compound  symmetry  case  theory  remark  result
α-Al2O3 (0001) (hydroxylated, bridging OH: 15.3 nm⁻²)  -  surface O atom (bonded to H and 2 Al, and to Al of the adsorbate; donating 2 H bonds to O; level with the adsorbate-free surface's top heavy atom) beside intact adsorbed AlMe, coverage 0.73 per nm²  r2SCAN on r2SCAN+rVV10 geometries  at best metastable, as a reacted form is lower; a bond of the surface opens  net Bader charge of the oxygen atom in the ground state -1.58 e; Bader charge of O with the core hole (hole charge included) -0.99 e
monoclinic HfO2  P21/c  S on O's site, charge 0, on the O site with 3 Hf at 2.04 to 2.14 Å  r²SCAN  -  Bader charge of one O atom 2.9 Å from the defect center -1.30 e; average net Bader charge of 3 oxygen atoms at a distance of 3.0 Å from the defect centre -1.35 e; Bader charge of one Hf atom 3.0 Å from the defect center 2.64 e; Bader charge of one O atom 3.1 Å from the defect center -1.29 e; Bader charge of one Hf atom 3.2 Å from the defect center 2.66 e; Bader charge of one O atom 3.3 Å from the defect center -1.30 e
SiO2(101) (α-cristobalite, single SiOH: 4.9 nm⁻²)  -  surface O atom (bonded to H and Si, and to In of the adsorbate; donating an H bond to O; level with the adsorbate-free surface's top heavy atom) beside intact adsorbed InEt3, coverage 0.61 per nm²  r2SCAN on r2SCAN+rVV10 geometries  -  net Bader charge of the oxygen atom in the ground state -1.49 e; Bader charge of O with the core hole (hole charge included) -0.93 e
2×1-reconstructed Si(100) slab with both atoms of every dimer singly H-terminated  -  O atom (in C4H10AlO; bonded to C and Al) of the adsorbed product of the step Si-H* + AlMe2(OiPr) → Si-AlMe(OiPr)* + CH4, coverage 0.85 per nm²  r2SCAN on r2SCAN+rVV10 geometries  the product may have lower forms  net Bader charge of the oxygen atom in the ground state -1.38 e; Bader charge of O with the core hole (hole charge included) -0.78 e; ΔN_Bader of the adsorbate (core-hole state minus ground state, overestimates charge transfer) 0.25
hydroxylated wurtzite ZnO(0001), with 5.6 bridging OH per nm²  -  surface O atom (bonded to H and Zn, and to Ga of the adsorbate; donating an H bond to O; 0.5 Å above the adsorbate-free surface's top heavy atom) beside the adsorbed product of the step O-H* + GaEt3 → O-GaEt2* + C2H6, coverage 0.92 per nm²  r2SCAN on r2SCAN+rVV10 geometries  the slab has an unscreened polarization field; the product may have lower forms  net Bader charge of the oxygen atom in the ground state -1.33 e; Bader charge of O with the core hole (hole charge included) -0.87 e
bixbyite indium sesquioxide  Ia-3  Al dopant on an In site, charge 0, on the In site with 6 O at 2.18 Å, atom: O with 1 Al at 1.98 Å and 3 In at 2.16 to 2.24 Å, 2.0 Å from the defect  r²SCAN  -  net Bader charge on O in the ground state -1.38 e; change in O Bader charge relative to the perfect crystal -0.09 e
Mo(110) with one threefold-site O atom per two top-layer Mo atoms (2×1 periodicity)  -  O atom (bonded to C, and to 3 Mo of the surface) of intact adsorbed hexafluoroacetylacetone (enol), coverage 0.89 per nm²  r2SCAN on r2SCAN+rVV10 geometries  at best metastable, as a reacted form is lower  net Bader charge of the oxygen atom in the ground state -1.22 e; Bader charge of O with the core hole (hole charge included) -0.77 e; ΔN_Bader of the adsorbate (core-hole state minus ground state, overestimates charge transfer) 0.53
IGZO (InGaZnO4)  P2/m  vacancy–H defect pair (V(Zn)–H(i)), Ga and Zn ordered in rows, charge -1, atom: O with 1 H at 0.98 Å and 3 In at 2.22 to 2.23 Å, 1.0 Å from the defect  r²SCAN  -  net Bader charge on O in the ground state -1.33 e; change in O Bader charge relative to the perfect crystal -0.05 e